Task: estimate the DFT (r2SCAN) result for Al$_{3}$Os$_{4}$Ta (I4/mmm, #139).
Answer: bulk modulus 271 GPa

Task: estimate the DFT (r2SCAN) result for Hf5Zr3Ti (P63/mcm).
Answer: bulk modulus 107 GPa